Computed values

formula; space group; system; experimental value; method; remark; formation energy from the elements [eV atom⁻¹]
TaW4Ru4; I4/mmm, no. 139; -; -; HSE06 hybrid DFT; -; 0.04
NiAs-type NbS; P63/mmc; started as NiAs type; -; HSE06 hybrid DFT; doubtful: it includes the strain energy of another functional's geometry; -1.07
TiPdPt6; C2/m; -; -; MS-B86bl; doubtful: it includes the strain energy of another functional's geometry; -0.49
MnFe; P-6m2; P-6m2 order with 64% unlike pairs; -; DFT (PBEsol); doubtful; 0.05
Au2AgCu2Sn2; C2/m, no. 12; -; -; PET-OMAD-S (machine-learned potential); -; -0.02
BaPbTeO6; P312; -; -; HSE06 hybrid DFT; -; -1.55
PtAg4In; P-6m2, no. 187; -; -; DFT (PBEsol); -; 0.04
Au2Al; P63/mmc, no. 194; -; Au2Al (phase not stated): formation enthalpy = -25 kcal/mol (298 K); MACE-MPA-0 (machine-learned potential); -; -0.26
HfTi2Si3; P-1, no. 2; -; -; r2SCAN meta-GGA; -; -0.80
SnV2Te3Se3; P3m1, no. 156; -; -; r2SCAN+D3(BJ); doubtful: it includes the strain energy of another functional's geometry; -0.44
CsPbGeO3F; P-6m2; -; -; SevenNet-0+D3(BJ) (machine-learned potential); -; -1.62
V6CrOsRu4; Immm, no. 71; -; -; HSE06 hybrid DFT; -; -0.32
Pb2As2S3Po2; P-3m1; -; -; MS0; doubtful: it includes the strain energy of another functional's geometry; -0.15
Ga2AlN3; C2221, no. 20; -; -; RPA@r2SCAN; -; -0.95
Ba2PtNiSb2; P-6m2; -; -; DFT (PBEsol); -; -0.76
LaPtPdAl2; P4/nmm; -; -; PET-OMat-S (machine-learned potential); -; -1.02
Ba2NbO4; I4/mmm, no. 139; -; -; DFT-LDA; -; -3.37
ZnSc2Zr; P4/mmm, no. 123; -; -; r2SCAN meta-GGA; -; -0.21
Mn2FePtPd2; P4mm, no. 99; -; -; WC; "not the ground state; doubtful: it includes the strain energy of another functional's geometry"; -0.08
PbHgSSe; P3m1, no. 156; -; -; RPA@r2SCAN; doubtful: it includes the strain energy of another functional's geometry; -0.27
TaNi6Ga; P4/mmm, no. 123; -; -; DFT (PBEsol); -; -0.40
Y2ScGaN4; Pmmm; -; -; DFT (PBEsol); -; -1.34
LaScAg2Cd2As4; P3m1, no. 156; -; -; r2SCAN meta-GGA; -; -0.71
Cu2SnC2; Imm2, no. 44; -; -; r2SCAN+rVV10; -; 1.05